Relaxed structures from a DFT study of Cd on Fe's site in Fe (Im-3m)

They can include metastable forms and reference structures, such as a clean host or a free molecule. Learned potentials proposed many of the starting structures, and made any amorphous part.

A periodic cell (CdFe127, net moment 283.9 μB), relaxed in RPBE:
128
Lattice="0 11.4422 0 11.4422 0 0 0 0 -11.4422" pbc="T T T"
Fe 1.492 1.492 -10.073
Fe 9.95 1.492 -10.073
Fe 1.492 9.95 -10.073
Fe 9.95 9.95 -10.073
Fe 4.298 1.434 -10.016
Fe 7.144 1.434 -10.016
Fe 1.434 4.298 -10.016
Fe 4.298 4.298 -10.016
Fe 7.144 4.298 -10.016
Fe 10.008 4.298 -10.016
Fe 1.434 7.144 -10.016
Fe 4.298 7.144 -10.016
Fe 7.144 7.144 -10.016
Fe 10.008 7.144 -10.016
Fe 4.298 10.008 -10.016
Fe 7.144 10.008 -10.016
Cd 0 0 -8.582
Fe 2.876 0 -8.582
Fe 5.721 0 -8.582
Fe 8.566 0 -8.582
Fe 0 2.876 -8.582
Fe 2.876 2.876 -8.582
Fe 5.721 2.868 -8.582
Fe 8.566 2.876 -8.582
Fe 0 5.721 -8.582
Fe 2.868 5.721 -8.582
Fe 5.721 5.721 -8.582
Fe 8.575 5.721 -8.582
Fe 0 8.566 -8.582
Fe 2.876 8.566 -8.582
Fe 5.721 8.575 -8.582
Fe 8.566 8.566 -8.582
Fe 4.298 1.434 -7.147
Fe 7.144 1.434 -7.147
Fe 1.492 1.492 -7.09
Fe 9.95 1.492 -7.09
Fe 1.434 4.298 -7.147
Fe 4.298 4.298 -7.147
Fe 7.144 4.298 -7.147
Fe 10.008 4.298 -7.147
Fe 1.434 7.144 -7.147
Fe 4.298 7.144 -7.147
Fe 7.144 7.144 -7.147
Fe 10.008 7.144 -7.147
Fe 1.492 9.95 -7.09
Fe 4.298 10.008 -7.147
Fe 7.144 10.008 -7.147
Fe 9.95 9.95 -7.09
Fe 0 0 -5.706
Fe 2.876 0 -5.705
Fe 5.721 0 -5.714
Fe 8.566 0 -5.705
Fe 0 2.876 -5.705
Fe 2.886 2.886 -5.696
Fe 5.721 2.87 -5.712
Fe 8.556 2.886 -5.696
Fe 0 5.721 -5.714
Fe 2.87 5.721 -5.712
Fe 5.721 5.721 -5.72
Fe 8.573 5.721 -5.712
Fe 0 8.566 -5.705
Fe 2.886 8.556 -5.696
Fe 5.721 8.573 -5.712
Fe 8.556 8.556 -5.696
Fe 1.434 1.434 -4.284
Fe 4.298 1.434 -4.284
Fe 7.144 1.434 -4.284
Fe 10.008 1.434 -4.284
Fe 1.434 4.298 -4.284
Fe 4.3 4.3 -4.282
Fe 7.142 4.3 -4.282
Fe 10.008 4.298 -4.284
Fe 1.434 7.144 -4.284
Fe 4.3 7.142 -4.282
Fe 7.142 7.142 -4.282
Fe 10.008 7.144 -4.284
Fe 1.434 10.008 -4.284
Fe 4.298 10.008 -4.284
Fe 7.144 10.008 -4.284
Fe 10.008 10.008 -4.284
Fe 0 0 -2.861
Fe 2.868 0 -2.861
Fe 5.721 0 -2.861
Fe 8.575 0 -2.861
Fe 0 2.868 -2.861
Fe 2.87 2.87 -2.861
Fe 5.721 2.862 -2.861
Fe 8.573 2.87 -2.861
Fe 0 5.721 -2.861
Fe 2.862 5.721 -2.861
Fe 5.721 5.721 -2.861
Fe 8.58 5.721 -2.861
Fe 0 8.575 -2.861
Fe 2.87 8.573 -2.861
Fe 5.721 8.58 -2.861
Fe 8.573 8.573 -2.861
Fe 1.434 1.434 -1.437
Fe 4.298 1.434 -1.437
Fe 7.144 1.434 -1.437
Fe 10.008 1.434 -1.437
Fe 1.434 4.298 -1.437
Fe 4.3 4.3 -1.439
Fe 7.142 4.3 -1.439
Fe 10.008 4.298 -1.437
Fe 1.434 7.144 -1.437
Fe 4.3 7.142 -1.439
Fe 7.142 7.142 -1.439
Fe 10.008 7.144 -1.437
Fe 1.434 10.008 -1.437
Fe 4.298 10.008 -1.437
Fe 7.144 10.008 -1.437
Fe 10.008 10.008 -1.437
Fe 0 0 -0.016
Fe 2.876 0 -0.016
Fe 5.721 0 -0.007
Fe 8.566 0 -0.016
Fe 0 2.876 -0.016
Fe 2.886 2.886 -0.025
Fe 5.721 2.87 -0.009
Fe 8.556 2.886 -0.025
Fe 0 5.721 -0.007
Fe 2.87 5.721 -0.009
Fe 5.721 5.721 -0.001
Fe 8.573 5.721 -0.009
Fe 0 8.566 -0.016
Fe 2.886 8.556 -0.025
Fe 5.721 8.573 -0.009
Fe 8.556 8.556 -0.025

A periodic cell (CdFe127, net moment 264.6 μB), relaxed in PBEsol:
128
Lattice="0 11.1466 0 11.1466 0 0 0 0 -11.1466" pbc="T T T"
Fe 4.189 1.397 -9.757
Fe 6.958 1.397 -9.757
Fe 1.456 1.456 -9.816
Fe 9.691 1.456 -9.816
Fe 1.397 4.189 -9.757
Fe 4.185 4.185 -9.756
Fe 6.962 4.185 -9.756
Fe 9.749 4.189 -9.757
Fe 1.397 6.958 -9.757
Fe 4.185 6.962 -9.756
Fe 6.962 6.962 -9.756
Fe 9.749 6.958 -9.757
Fe 1.456 9.691 -9.816
Fe 4.189 9.749 -9.757
Fe 6.958 9.749 -9.757
Fe 9.691 9.691 -9.816
Cd 0 0 -8.36
Fe 2.79 0 -8.36
Fe 5.573 0 -8.36
Fe 8.357 0 -8.36
Fe 0 2.79 -8.36
Fe 2.801 2.801 -8.36
Fe 5.573 2.79 -8.36
Fe 8.346 2.801 -8.36
Fe 0 5.573 -8.36
Fe 2.79 5.573 -8.36
Fe 5.573 5.573 -8.36
Fe 8.357 5.573 -8.36
Fe 2.801 8.346 -8.36
Fe 8.346 8.346 -8.36
Fe 0 8.357 -8.36
Fe 5.573 8.357 -8.36
Fe 4.189 1.397 -6.963
Fe 6.958 1.397 -6.963
Fe 1.397 4.189 -6.963
Fe 4.185 4.185 -6.964
Fe 6.962 4.185 -6.964
Fe 9.749 4.189 -6.963
Fe 1.397 6.958 -6.963
Fe 4.185 6.962 -6.964
Fe 6.962 6.962 -6.964
Fe 9.749 6.958 -6.963
Fe 4.189 9.749 -6.963
Fe 6.958 9.749 -6.963
Fe 1.456 1.456 -6.904
Fe 9.691 1.456 -6.904
Fe 1.456 9.691 -6.904
Fe 9.691 9.691 -6.904
Fe 0 0 -5.57
Fe 2.801 0 -5.559
Fe 5.573 0 -5.57
Fe 8.346 0 -5.559
Fe 0 2.801 -5.559
Fe 2.806 2.806 -5.554
Fe 5.573 2.791 -5.569
Fe 8.341 2.806 -5.554
Fe 0 5.573 -5.57
Fe 2.791 5.573 -5.569
Fe 5.573 5.573 -5.57
Fe 8.355 5.573 -5.569
Fe 0 8.346 -5.559
Fe 2.806 8.341 -5.554
Fe 8.341 8.341 -5.554
Fe 5.573 8.355 -5.569
Fe 1.397 1.397 -4.171
Fe 4.185 1.396 -4.175
Fe 6.962 1.396 -4.175
Fe 9.749 1.397 -4.171
Fe 1.396 4.185 -4.175
Fe 4.185 4.185 -4.175
Fe 6.961 4.185 -4.175
Fe 9.751 4.185 -4.175
Fe 1.396 6.962 -4.175
Fe 4.185 6.961 -4.175
Fe 6.961 6.961 -4.175
Fe 9.751 6.962 -4.175
Fe 1.397 9.749 -4.171
Fe 9.749 9.749 -4.171
Fe 4.185 9.751 -4.175
Fe 6.962 9.751 -4.175
Fe 0 0 -2.787
Fe 2.79 0 -2.787
Fe 5.573 0 -2.787
Fe 8.357 0 -2.787
Fe 0 2.79 -2.787
Fe 2.791 2.791 -2.787
Fe 5.573 2.79 -2.787
Fe 8.355 2.791 -2.787
Fe 0 5.573 -2.787
Fe 2.79 5.573 -2.787
Fe 5.573 5.573 -2.787
Fe 8.357 5.573 -2.787
Fe 0 8.357 -2.787
Fe 2.791 8.355 -2.787
Fe 5.573 8.357 -2.787
Fe 8.355 8.355 -2.787
Fe 1.397 1.397 -1.402
Fe 4.185 1.396 -1.398
Fe 6.962 1.396 -1.398
Fe 9.749 1.397 -1.402
Fe 1.396 4.185 -1.398
Fe 4.185 4.185 -1.398
Fe 6.961 4.185 -1.398
Fe 9.751 4.185 -1.398
Fe 1.396 6.962 -1.398
Fe 4.185 6.961 -1.398
Fe 6.961 6.961 -1.398
Fe 9.751 6.962 -1.398
Fe 1.397 9.749 -1.402
Fe 9.749 9.749 -1.402
Fe 4.185 9.751 -1.398
Fe 6.962 9.751 -1.398
Fe 0 0 -0.003
Fe 2.801 0 -0.014
Fe 5.573 0 -0.003
Fe 8.346 0 -0.014
Fe 0 2.801 -0.014
Fe 2.806 2.806 -0.019
Fe 5.573 2.791 -0.005
Fe 8.341 2.806 -0.019
Fe 0 5.573 -0.003
Fe 2.791 5.573 -0.005
Fe 5.573 5.573 -0.003
Fe 8.355 5.573 -0.005
Fe 0 8.346 -0.014
Fe 2.806 8.341 -0.019
Fe 8.341 8.341 -0.019
Fe 5.573 8.355 -0.005
